Computed values

* reduced-density amorphous InGaZnO4 (ρ = 5.24 g cm⁻³), O atom (bonded to 2 Ga and 1 Zn at 1.83 to 1.98 Å), non-defective cell, melt-quench realization 7: DFT-r2SCAN (remark: such values missed their lab check; a learned potential made the glass) quadrupole coupling C_Q of ¹⁷O 5.63 MHz, field-gradient asymmetry η 0.28